Within PBEsol, MnCr2TaO8 in Cmmm (remark: not the ground state) is found to have an incompressibility of 230 GPa. Neutral Si on the Ge site (next to 7 Ge, 2 Si, 2 Ti and 3 W) in TiWSiGe3 in No. 5 (36-atom cell, from the pure elements) was studied in HSE06 (remark: doubtful: it includes the strain energy of another functional's geometry), where its defect formation energy equals -0.39 eV. Within HSE06, a (10-10)-cut slab of Nb2YB6 (about 14 Å thick ({11-20} on the underlying hexagonal axes), with Cr for the outermost Nb) is found to have a net spin moment of 0.22 μB/atom. Within HSE06, the neutral C vacancy (site 1 of 2) in Ge2Si2C in No. 8 (50-atom cell, from the pure elements) (remark: doubtful: it includes the strain energy of another functional's geometry) is found to have a defect formation energy of 0.91 eV. Li substituting for B (5-fold site) in MgB4 in Pnma (1 in 32) was studied in LDA, where its calculated largest Eg near the Fermi energy equals 0.229 eV and its calculated E_LUMO − E_HOMO equals 0.000 eV. The neutral Sc vacancy (3-fold site) in Sc4P3Te in No. 194 (48-atom cell) was studied in LDA, where its DOS near EF (about ±0.4 eV) equals 0.243 states/eV per atom. Within r²SCAN, a neutral native Zn interstitial in Zn6SSe2Te3 in No. 156 (36-atom cell, from the pure elements) is found to have a defect formation energy of 1.91 eV. In4IrSc5 in No. 123 was studied in r²SCAN (remark: doubtful), where its DOS near EF (about ±0.2 eV) equals 0.469 states/eV per atom. Within HSE06, Al4RuSc5 in No. 123 is found to have a calculated VBM–CBM gap of 0.00 eV. Within r2SCAN+rVV10, a 2D sheet of ReZrSe4 in No. 12 (1 layer) is found to have an enthalpy of formation of -0.76 eV/atom. The neutral Ni vacancy in filled β-Mn-type Ni2Mo3N (24-atom cell) was studied in PBEsol (remark: doubtful: the average over energy may be far from the value at the Fermi level itself, and can even change the other way), where its DOS near EF (about ±0.4 eV) equals 0.669 states/eV per atom. P-site Bi (next to 3 Nb and 3 Ti) in Nb3TiC2P2 in No. 156 (1 in 8) was studied in r²SCAN, where its a equals 3.292 angstrom, its unit-cell parameter c equals 11.71 angstrom, its average distance from the impurity site to the 6 nearest atoms equals 2.725 angstrom and its volume change per atom equals 2.740 %. A (001) slab of SiO2 in No. 14 (4.1 Å film) was studied in AM05, where its E_vac − E_CBM equals 2.37 eV. In the lab, SiO2 (amorphous) shows an electron affinity of 0.9 eV (300 K, approximate). Nb-site Fe in Cu3Au-type Ir3Nb (1 in 8) was studied in r2SCAN+rVV10, where its substitution energy equals 2.31 eV. Within r²SCAN, a neutral O vacancy (next to 1 Cu, 2 Ga and 1 Sn) in CuSn2GaO4 in C2/m (32-atom cell) is found to have a mean outward NN displacement Δr around the defect of 0.016 angstrom and a max. displacement of host atoms of 0.623 angstrom. Ru substituting for Si in beta-Y2Si2O7 in C2/m (1 in 6) was studied in HSE06, where its a equals 6.821 angstrom, its cell length b equals 9.058 angstrom, its unit-cell parameter c equals 4.826 angstrom, its average distance from the impurity site to the 4 nearest atoms equals 1.867 angstrom and its volume change per atom equals 2.059 %.